Computed values

HLE17 predicts that HgPbSe2 in Pmc21 has an orientationally averaged effective hole mass (harmonic average) of 0.729 mₑ.

TASK predicts that GaBP2 in P3m1 has an orientationally averaged effective hole mass (harmonic average) of 0.322 mₑ.

rVV10 predicts that TeAsF in P3m1 (remark: doubtful: it relaxed to a cell whose proportions differ from the given one's by over 8%) has an orientationally averaged effective hole mass (harmonic average) of 0.348 mₑ, a Hill shear modulus of 19.91 GPa, an aggregate Young's modulus Y (VRH) of 52.14 GPa, a C11 of 102.7 GPa and a C12 of 38.21 GPa.

DFT-PBEsol predicts that CsScSe2 in C2/c has an orientationally averaged effective hole mass (harmonic average) of 1.290 mₑ.

HLE17 predicts that HgZnSe2 in Pmc21 has an orientationally averaged effective hole mass (harmonic average) of 0.240 mₑ.

vdW-DF-cx predicts that BaCa4O5 in C2/m has an orientationally averaged effective hole mass (harmonic average) of 0.994 mₑ.

vdW-DF2 predicts that Ca2CrMoO8 in I-4m2 has an orientationally averaged effective hole mass (harmonic average) of 6.830 mₑ.

mBJ gives Zr3PbO8 in P-43m an orientationally averaged effective hole mass (harmonic average) of 1.691 mₑ.